First-principles data

Measurements on undoped MgGeP2 (sphalerite, F-43m) find a band gap of 2.0 eV. With DD-r²SCANH, we obtain for Ag on the Mg site (AgMg) in chalcopyrite magnesium germanium phosphide (6.25% Ag) a calculated largest energy gap near the Fermi level of 1.405 eV and a highest spin moment of any atom of 0.123 μB.

With HSE06 hybrid DFT, we obtain for Cl on the O site (ClO) in spinel GeCu₂O₄ (I4₁/amd, no. 141) (1 in 16) a calculated largest energy gap near the Fermi level of 1.239 eV and a calculated energy gap between occupied and unoccupied states of 0.000 eV.